{"compound": "YPaSe₄", "space_group": "C2/m, No. 12", "method": "r2SCAN+rVV10", "hole DOS mass mdh [m_0]": 0.79, "effective density of states in the valence band at 300 K [per cm³]": 1.8e+19, "VB1–VB2 splitting [eV]": 0.69}
{"compound": "ZrTiS₄", "space_group": "C2/m, No. 12", "method": "r2SCAN+rVV10", "hole DOS mass mdh [m_0]": 2.7, "effective density of states in the valence band at 300 K [per cm³]": 1.1e+20, "VB1–VB2 splitting [eV]": 0.01}
{"compound": "Tc2Br3F3", "space_group": "P2/c", "method": "r2SCAN+rVV10", "hole DOS mass mdh [m_0]": 13, "effective density of states in the valence band at 300 K [per cm³]": 1.1e+21, "splitting between the top valence band and the next same-spin band [eV]": 0.00}
{"compound": "C₁₀H₈Hg₂N₆S₄", "space_group": "C2/c, No. 15", "method": "r2SCAN+rVV10", "hole DOS mass mdh [m_0]": 5.2, "effective density of states in the valence band at 300 K [per cm³]": 3e+20, "VB1–VB2 splitting [eV]": 0.00}
{"compound": "NaY(IO₃)₄", "space_group": "Cc, No. 9", "method": "r2SCAN+rVV10", "hole DOS mass mdh [m_0]": 10, "effective density of states in the valence band at 300 K [per cm³]": 8.4e+20, "VB1–VB2 splitting [eV]": 0.00}
{"compound": "YMnInS₃", "space_group": "Pnma, No. 62", "method": "r2SCAN+rVV10", "hole DOS mass mdh [m_0]": 1.3, "effective density of states in the valence band at 300 K [per cm³]": 3.5e+19, "splitting between the top valence band and the next same-spin band [eV]": 0.00}
{"compound": "GeO", "space_group": "Imm2", "method": "r2SCAN+rVV10", "hole DOS mass mdh [m_0]": 3.0, "effective density of states in the valence band at 300 K [per cm³]": 1.3e+20, "VB1–VB2 splitting [eV]": 1.24}
{"compound": "InIBr₄", "space_group": "C2/c, No. 15", "method": "r2SCAN+rVV10", "hole DOS mass mdh [m_0]": 6.5, "effective density of states in the valence band at 300 K [per cm³]": 4.1e+20, "VB1–VB2 splitting [eV]": 0.00}
{"compound": "PoCl₃F", "space_group": "C2/m, No. 12", "method": "r2SCAN+rVV10", "hole DOS mass mdh [m_0]": 7.3, "effective density of states in the valence band at 300 K [per cm³]": 4.9e+20, "VB1–VB2 splitting [eV]": 0.12}
{"compound": "Dy(IO₃)₃·2H₂O", "space_group": "P-1, No. 2", "method": "r2SCAN+rVV10", "hole DOS mass mdh [m_0]": 9.3, "effective density of states in the valence band at 300 K [per cm³]": 7.2e+20, "VB1–VB2 splitting [eV]": 0.05}
{"compound": "Pb₃(XeF₂)₁₁(PF₆)₆", "space_group": "C2/m, No. 12", "method": "r2SCAN+rVV10", "hole DOS mass mdh [m_0]": 5.0, "effective density of states in the valence band at 300 K [per cm³]": 2.8e+20, "VB1–VB2 splitting [eV]": 0.00}
{"compound": "GaBrF", "space_group": "P-1", "method": "r2SCAN+rVV10", "hole DOS mass mdh [m_0]": 6.3, "effective density of states in the valence band at 300 K [per cm³]": 4e+20, "VB1–VB2 splitting [eV]": 0.43}
{"compound": "CdAtBr", "space_group": "P2₁/m, No. 11", "method": "r2SCAN+rVV10", "hole DOS mass mdh [m_0]": 1.3, "effective density of states in the valence band at 300 K [per cm³]": 3.9e+19, "VB1–VB2 splitting [eV]": 0.32}
{"compound": "KScGe₂Cl₈", "space_group": "P-1, No. 2", "method": "r2SCAN+rVV10", "hole DOS mass mdh [m_0]": 3.8, "effective density of states in the valence band at 300 K [per cm³]": 1.9e+20, "VB1–VB2 splitting [eV]": 0.19}
{"compound": "C₆H₆LiNO₄", "space_group": "P2₁/c, No. 14", "method": "r2SCAN+rVV10", "hole DOS mass mdh [m_0]": 6.1, "effective density of states in the valence band at 300 K [per cm³]": 3.7e+20, "VB1–VB2 splitting [eV]": 0.00}
{"compound": "VOF₃", "space_group": "Pc, No. 7", "method": "r2SCAN+rVV10", "hole DOS mass mdh [m_0]": 17, "effective density of states in the valence band at 300 K [per cm³]": 1.8e+21, "VB1–VB2 splitting [eV]": 0.04}
{"compound": "α-Bi₂O₂(SeO₃)", "method": "r2SCAN+rVV10", "hole DOS mass mdh [m_0]": 3.5, "effective density of states in the valence band at 300 K [per cm³]": 1.6e+20, "VB1–VB2 splitting [eV]": 0.09}
{"compound": "AuSCl", "space_group": "P-1, No. 2", "method": "r2SCAN+rVV10", "hole DOS mass mdh [m_0]": 2.9, "effective density of states in the valence band at 300 K [per cm³]": 1.2e+20, "VB1–VB2 splitting [eV]": 0.76}
{"compound": "InAlS₃", "space_group": "Cmc2₁, No. 36", "method": "r2SCAN+rVV10", "hole DOS mass mdh [m_0]": 2.2, "effective density of states in the valence band at 300 K [per cm³]": 8.2e+19, "VB1–VB2 splitting [eV]": 0.04}
{"compound": "Cs₂MgZnP₂", "space_group": "Ibam, No. 72", "method": "r2SCAN+rVV10", "hole DOS mass mdh [m_0]": 2.9, "effective density of states in the valence band at 300 K [per cm³]": 1.2e+20, "VB1–VB2 splitting [eV]": 0.00}
{"compound": "C₈H₂₀Br₄N₂Pb", "space_group": "P2₁/c, No. 14", "method": "r2SCAN+rVV10", "hole DOS mass mdh [m_0]": 1.0, "effective density of states in the valence band at 300 K [per cm³]": 2.6e+19, "VB1–VB2 splitting [eV]": 0.78}
{"compound": "CuZn(OH)₃Cl", "space_group": "P2₁/m, No. 11", "method": "r2SCAN+rVV10", "hole DOS mass mdh [m_0]": 5.1, "effective density of states in the valence band at 300 K [per cm³]": 2.9e+20, "splitting between the top valence band and the next same-spin band [eV]": 0.23}
{"compound": "ZrGeTe₃Se", "space_group": "Cmc2₁, No. 36", "method": "r2SCAN+rVV10", "hole DOS mass mdh [m_0]": 0.58, "effective density of states in the valence band at 300 K [per cm³]": 1.1e+19, "VB1–VB2 splitting [eV]": 0.19}
{"compound": "SiAs2", "space_group": "C2/m", "method": "r2SCAN+rVV10", "hole DOS mass mdh [m_0]": 0.76, "effective density of states in the valence band at 300 K [per cm³]": 1.7e+19, "VB1–VB2 splitting [eV]": 0.72}